Calculated properties

Compound  Symmetry  Method  Result  measured
F₆IrLiPb  P312  DFT-HSE06  theoretical least direct gap 4.11 eV  -
FeHfO₃  Pnma  r²SCAN+U  largest atomic moment 3.41 μB; magnetisation 0.00 T; lead of parallel spins over the best other order -21 meV per magnetic atom  -
CaCsSb  P4/nmm  r²SCANh  volume 44 Å³ per atom  -
BaGdH₆Rb  Imm2  DFT-r2SCAN  net magnetic moment 0.0 μB per atom  -
B₂Zr  I4₁/amd  DFT-PBE  formation energy -1.0 eV per atom  B2Zr (P6/mmm): formation enthalpy = -322.6 kJ/mol (single crystal, 298.15 K, recommended value)
VCrSi4  P4/mmm  DFT-r2SCAN  density 4.94 g/cm³; energy above competing phases 42 meV/atom; cohesive energy 4.80 eV/atom; states at Fermi level 0.32 per eV per atom  -
CaOsSb  Pnma  DFT-r2SCAN  net magnetic moment 0.0 μB per atom  -
ZnCrO4  I41/amd  DFT-r2SCAN  theoretical least direct gap 2.48 eV  -